According to DFT-r2SCAN, Sc6RuPd5 (Cmmm) has a formation energy from the elements of -0.88 eV atom⁻¹.